[r2SCAN] amorphous Ge26As19Sb14Se41 (remark: a learned potential made the glass): static dielectric constant = 17.939
[HSE06] amorphous Si81Sc19 oxide (remark: a learned potential made the glass): theoretical gap with tail states = 5.778 eV